DFT results

Compound; Symmetry; System; Functional; Remark; Result
alpha-quartz silicon dioxide; P3221, No. 154; Ir substituting for Si (IrSi), charge -1, spin 1, about C2 symmetry, nucleus: Ir with 4 O at 1.94 to 1.95 Å, part of the defect and with the most spin; PBEsol on HSE06 geometries; "transition-metal guests' couplings missed their lab check; the orbital term is left out, and may be large; the isotropic part lacks core polarization"; axial ¹⁹³Ir hyperfine coupling b (A∥ = a + 2b) 7.00 MHz
2×1-reconstructed Ge(001), otherwise H-terminated; -; "reaction SiH2Cl2(g) → SiH2Cl* + Cl* (dissociative adsorption; SiH2Cl goes to the Ge atom and Cl to the Ga atom) at the two atoms of one dimer (bare Ge and bare Ga), 2.56 nm² cell"; r2SCAN+rVV10; -; "length of the new Si-Ge bond in the product 2.38 Å; length of the new Cl-Ga bond in the product 2.19 Å"
HZO (HfZrO4); Pc, No. 7; W substituting for Hf neighboring an O vacancy (WHf–VO), polar orthorhombic phase, Hf and Zr in alternate (001) planes, charge +3, spin 1/2, on the O site with 2 Hf and 2 Zr at a mean 2.19 Å, about C1 symmetry, nucleus: Zr with 7 O at 2.03 to 2.32 Å, 3.4 Å from the atom with the most spin; DD-PBE0 on HSE06 geometries; "not checked against measurements; the sign means little, as η is near 1"; quadrupole coupling eQVzz/h of ⁹¹Zr 28.2 MHz
amorphous Si4O5N2; -; reaction Si-O + HBr → Si-Br + H-O of one molecule with one Si-O bond, at one 1.64 Å bond picked for a low transition state and for a low product, with the attacked Si bonded to 3 O and 1 N, and the leaving O to 2 Si at an angle of 94° to the bond, in the product; r2SCAN+rVV10; a learned potential made the glass; "distance from the attacked Si to the leaving O 2.53 Å; distance from the attacked Si to the molecule's Br 2.27 Å; distance from the molecule's Br to the transferred H 2.89 Å; distance from the leaving O to the transferred H 0.97 Å"